First-principles data

gaseous TeHCl, name: chlorohydridotellurium / G0W0@ωB97X-D3(BJ)//ωB97X-D3(BJ) (remark: not checked against measurements) / binding energy of the occupied level numbered 2 from the HOMO, degenerate sets counted once: 11.5 eV / binding energy of the occupied level numbered 3 from the HOMO, degenerate sets counted once: 12.4 eV / binding energy of the occupied level numbered 4 from the HOMO, degenerate sets counted once: 12.9 eV / binding energy of the occupied level numbered 5 from the HOMO, degenerate sets counted once: 14.0 eV / binding energy of the occupied level numbered 6 from the HOMO, degenerate sets counted once: 20.3 eV / binding energy of the occupied level numbered 7 from the HOMO, degenerate sets counted once: 25.4 eV
Ru(0001)-(2×2) with 0.25 ML of O in hcp sites, surface Ru atom (bonded to H and 9 Ru, and to Si of the adsorbate; 1.1 Å below the adsorbate-free surface's top heavy atom) beside reacted SiH3(NEt2) (split into C4H11NSi (on O and Ru) and 2 × H (on Ru)), areal coverage of 0.99 per square nanometer / r²SCAN+rVV10 (remark: other products may be lower) / Ru–H bond length: 1.63 Å / d_min(Ru–Ru): 2.64 Å / Ru-Ru bond length (max): 2.74 Å / Ru–Si bond length to the adsorbate: 2.41 Å
O interstitial in amorphous In-Ga-Zn-O (In:Ga:Zn = 3:1:1), charge -1, with O bonded to Ga at 2.07 Å, Zn at 2.25 Å, In at 2.32 Å / DFT-r2SCAN (remark: a learned potential made the glass) / QTAIM charge of that O atom: -0.95 e
bare β-Si3N4(0001), surface N atom (bonded to 2 Si, and to Si of the adsorbate; 0.2 Å below the adsorbate-free surface's top heavy atom) beside intact adsorbed SiH2(NEt2)2, coverage 0.67 per nm² / HSE06 ΔSCF on r²SCAN+rVV10 geometries (remark: its lab check passed, but had no case like this; the surface is metastable, as it has a lower form; partly dissociated, with a bond stretched by over 18%; at best metastable, as a reacted form is lower) / N 1s binding energy (referenced to the vacuum level of the adsorbate-free surface, calibrated to one measured line): 403.16 eV / XPS chemical shift of N 1s from the substrate component: 0.50 eV